DFT results

HSE06 run on InAg3Ga4S8 (P4/m) (remark: doubtful: it includes the strain energy of another functional's geometry) finished: mixing enthalpy with respect to I4/mcm InGaS2 and I4/mcm AgGaS2 = 26.5 meV atom⁻¹